DFT results

compound & symmetry & system & theory & remark & result \\
\hline
BaNi2Si & P63/mmc & - & r²SCAN & - & formation energy per atom -0.44 eV atom⁻¹ \\
CuNi₆Ge & P6̄m2, #187 & +1% uniaxial strain along [1-100] & GGA-PBEsol & - & magnetization M 0.19 μ_B/atom \\
Hf₂OCl₅ & I4/mmm, #139 & -2% biaxial strain in the (001) plane & r²SCAN & - & atomic volume 26.4 Å³ per atom \\
Ga₄InN₂As₃ & R3m, #160 & - & PET-OMat-S (machine-learned potential) & - & single-crystal elastic constant C44 27.19 GPa; ν_VRH 0.336; empirically estimated Vickers hardness 3.903 GPa; longitudinal wave velocity of the polycrystalline aggregate 4.378 km s⁻¹; transverse elastic wave velocity in the polycrystal 2.176 km s⁻¹; θ_D from elastic constants 269.4 K \\
Ba2Pd6GaAs & R-3m & - & HSE & doubtful & theoretical energy gap 0.21 eV \\
MgNiAs & F4̄3m, #216 & - & GGA-PBEsol & - & density 5.596 g/cm³; mean nearest-neighbour distance 2.478 Å; lattice parameter along the a axis 5.723 Å; mean bond length between the Mg site and its 4 nearest neighbours 2.478 Å \\
Sc4RhNi2Zn & R-3m & - & r2SCAN-L & doubtful: it includes the strain energy of another functional's geometry & formation energy per atom -0.58 eV atom⁻¹ \\
Al₄N₂PSb & Amm2, #38 & - & r²SCAN & - & formation energy per atom -0.60 eV atom⁻¹ \\
InSc₃La₄O₁₂ & P1̄, #2 & - & r²SCAN & doubtful & hole effective mass (harmonic mean over directions) 1.341 m0 \\
Cu₂SrGeS₄ & P3₂21, #154 & +1.5% uniaxial strain along [11-20] & SevenNet-l3i5 (machine-learned potential) & - & strain energy E_s 0.896 meV atom⁻¹; uniaxial stress (+ tensile, − compressive) 0.908 GPa \\
Sn₄Mo₃ReW₄ & Amm2, #38 & +0.75% biaxial strain in the (100) plane & r²SCAN & - & d_max from Re to its first coordination shell 3.186 Å; (100) out-of-plane strain -0.474 % \\
Ni₇Pt & P6̄m2, #187 & - & OFR2 & - & mean density of states in a window of roughly ±0.2 eV centred on E_F 1.813 states/eV per atom; DOS spin polarization near E_F -79.89 %; largest atomic spin magnetic moment 0.717 Bohr magnetons \\
MgAsP & Pna2₁, #33 & - & WC & - & theoretical energy gap 1.24 eV \\
Ti₂WSi₂C₅ & R3m, #160 & at 10 GPa & HSE & - & theoretical energy gap 0.00 eV \\
Sc₆Mg₂O & Fm3̄m, #225 & at 4.5 GPa & HSE & - & mean density of states in a window of roughly ±0.2 eV centred on E_F 0.676 states/eV per atom \\
FeWTa₂ & P4/mmm, #123 & no spin & GGA-PBEsol & - & atomic volume 15.2 Å³ per atom \\
Sn₂MoHfSe₈ & C2/m, #12 & -2.25% biaxial strain in the (010) plane & r2SCAN+rVV10 & - & mean density of states in a window of roughly ±0.4 eV centred on E_F 0.360 states/eV per atom; DOS spin polarization near E_F 44.04 %; largest atomic spin magnetic moment 1.736 Bohr magnetons; strain energy E_s 6.768 meV atom⁻¹; mean in-plane normal stress in the tension-positive convention -1.975 GPa \\
SnMgAs₂O₈ & C2/m, #12 & on the lattice of MgSnP2O8 & r2SCAN-L & - & electron band mass 0.39 m0 \\
PtCo₆Rh & P4/mmm, #123 & -3% biaxial strain in the (100) plane & MACE-MPA-0 (machine-learned potential) & - & strain energy E_s 24.29 meV atom⁻¹; mean in-plane normal stress in the tension-positive convention -11.16 GPa \\
Ca2Sr2SiGe & P-4m2 & - & r²SCAN & doubtful & electron band mass 0.52 m0 \\
Cd₃Au₂Sc₂ & C2/m, #12 & - & GGA-PBEsol & doubtful: it relaxed to a cell whose proportions differ from the given one's by over 8% & atomic volume 20.0 Å³ per atom \\
VTiHf₂O₈ & Pmm2, #25 & -1.6% uniaxial strain along [010] & r²SCAN & - & mean density of states in a window of roughly ±0.4 eV centred on E_F 0.138 states/eV per atom; DOS spin polarization near E_F 99.08 %; largest atomic spin magnetic moment 1.034 Bohr magnetons; strain energy E_s 2.959 meV atom⁻¹; uniaxial stress (+ tensile, − compressive) -4.643 GPa \\
Ga₂In₅PSb₆ & R3m, #160 & -1% biaxial strain in the (0001) plane & MACE-MPA-0+D3(BJ) (machine-learned potential) & - & atomic volume 31.2 Å³ per atom \\
RbNaCu4Cl4I2 & Pm & - & HSE & - & atomic volume 27.5 Å³ per atom \\